First-principles data

Crystal, Method, Remark, Energy of reaction with all species adsorbed separately [eV]
the reaction CHCHCHC* → CCHCHC* + H* on Ru(10-11), r²SCAN+rVV10//rev-vdW-DF2, not checked against measurements, -0.53